When the reaction Ru(acac)2(CO)2(g) + 1/3 Si3H8(g) → RuSi(s) + 2 CH3CHO(g) + 2 C2H4(g) + 4 CO(g) + 1/3 H2(g) (acac: acetylacetonate) is calculated with ωB97M-V with measured sublimation enthalpies and rev-vdW-DF2's formation energy of the solid (remark: this method missed its lab check), the reaction enthalpy at 298 K is 2.68 eV.
When the reaction Ir(C2H4)2Cp(g) + 1/2 H2(g) → Ir(s) + CpH(g) + 2 C2H4(g) is calculated with CCSD(T) with measured sublimation enthalpies, the reaction enthalpy at 298 K is 0.28 eV.
When the molybdenum film growth reaction MoO<sub>2</sub>I<sub>2</sub>(g) + 3 CH<sub>3</sub>OH(g) → Mo(s) + 3 HCHO(g) + 2 H<sub>2</sub>O(g) + 2 HI(g) is calculated with ωB97M(2) with measured sublimation enthalpies (remark: the same calculation in ωB97M-V missed its lab check), the reaction enthalpy at 298 K is 2.94 eV.
When the reaction RuCp2(g) + 25 O3(g) → Ru(s) + 10 CO2(g) + 25 O2(g) + 5 H2O(g) is calculated with ωB97M-V with measured sublimation enthalpies (remark: this method missed its lab check), the reaction enthalpy at 298 K is -102.07 eV.
When the reaction Rh(CH2CHCH2)(CO)2(g) + 1/2 NH3(g) → Rh(s) + 5/6 CH3CHCH2(g) + 1/2 HCN(g) + 2 CO(g) + 1/2 H2(g) is calculated with ωB97M(2) with measured sublimation enthalpies (remark: the same calculation in ωB97M-V missed its lab check), the reaction enthalpy at 298 K is 1.09 eV.
We ran ωB97M(2) with measured sublimation enthalpies and rev-vdW-DF2's formation energy of the solid on the reaction CoH(PF3)4(g) + 1/2 Si2Cl6(g) + H2(g) → CoSi(s) + 4 PF3(g) + 3 HCl(g) (remark: the same calculation in ωB97M-V missed its lab check) and found that its reaction enthalpy at 298 K is 4.97 eV.
We ran CCSD(T) with measured sublimation enthalpies and rev-vdW-DF2's formation energy of the solid on the overall reaction MoBr<sub>4</sub>(g) + 4 SiH<sub>4</sub>(g) = MoSi<sub>2</sub>(s) + 2 SiBr<sub>2</sub>(g) + 8 H<sub>2</sub>(g) and found that its reaction enthalpy at 298 K is -2.19 eV.
We ran CCSD(T) with measured sublimation enthalpies and rev-vdW-DF2's formation energy of the solid on the reaction NbCl5(g) + 2 SiCl4(g) + 13/2 H2(g) → NbSi2(s) + 13 HCl(g) and found that its reaction enthalpy at 298 K is 6.51 eV.
When the reaction [RuCl2(CO)3]2(g) + 5 SiH4(g) → Ru2Si3(s) + 2 SiCl2(g) + 6 CO(g) + 10 H2(g) is calculated with CCSD(T) with measured sublimation enthalpies and rev-vdW-DF2's formation energy of the solid, the reaction enthalpy at 298 K is 0.25 eV.
We ran ωB97M(2) with measured sublimation enthalpies and rev-vdW-DF2's formation energy of the solid on the reaction Co(acac)2(g) + 2 SiH3Cl(g) → CoSi2(s) + 2 CH3CCH(g) + 2 HCHO(g) + 2 CO(g) + 3 H2(g) + 2 HCl(g) (acac: acetylacetonate) (remark: the same calculation in ωB97M-V missed its lab check) and found that its reaction enthalpy at 298 K is 7.05 eV.
When the reaction 3 Ir(CH2CHCH2)3(g) + 5 SiH3N(CH3)2(g) → Ir3Si5(s) + 32/3 CH3CHCH2(g) + 5 HCN(g) + 21/2 H2(g) is calculated with CCSD(T) with measured sublimation enthalpies and rev-vdW-DF2's formation energy of the solid, the reaction enthalpy at 298 K is -1.77 eV.
When the reaction 31 Ni(CH2CHCH2)Cp(g) + 6 Si2Cl6(g) + 18 H2(g) → Ni31Si12(s) + 31 CpH(g) + 31 CH2CCH2(g) + 36 HCl(g) is calculated with ωB97M-V with measured sublimation enthalpies and rev-vdW-DF2's formation energy of the solid (remark: this method missed its lab check), the reaction enthalpy at 298 K is 11.21 eV.
When the reaction Ti(N(CH3)2)4(g) + 1/2 [Al(N(CH3)2)3]2(g) + 1/2 H2(g) → TiAl(s) + 4 HN(CH3)2(g) + 3 CH3NCH2(g) is calculated with ωB97M(2) with measured sublimation enthalpies and rev-vdW-DF2's formation energy of the solid (remark: the same calculation in ωB97M-V missed its lab check), the reaction enthalpy at 298 K is 5.90 eV.
We ran ωB97M-V with measured sublimation enthalpies and rev-vdW-DF2's formation energy of the solid on TaSi<sub>2</sub>(s) formation via TaF<sub>5</sub>(g) + 13/2 Si<sub>2</sub>H<sub>6</sub>(g) → TaSi<sub>2</sub>(s) + 5/4 SiF<sub>4</sub>(g) + 39/4 SiH<sub>4</sub>(g) (remark: this method missed its lab check) and found that its reaction enthalpy at 298 K is -4.67 eV.
We ran ωB97M-V with measured sublimation enthalpies and rev-vdW-DF2's formation energy of the solid on the reaction Ir(CH2CHCH2)3(g) + 1/2 [Al(N(CH3)2)3]2(g) → IrAl(s) + 3 CH3CHCH2(g) + 3 HCN(g) + 3 CH4(g) (remark: this method missed its lab check) and found that its reaction enthalpy at 298 K is 0.92 eV.
We ran ωB97M-V with measured sublimation enthalpies and rev-vdW-DF2's formation energy of the solid on the reaction 2 Ni(acac)2(g) + SiCl4(g) + 4 H2(g) → Ni2Si(s) + 4 CH3C(O)CHCCH2(g) + 4 HCl(g) + 4 H2O(g) (acac: acetylacetonate) (remark: this method missed its lab check) and found that its reaction enthalpy at 298 K is 7.23 eV.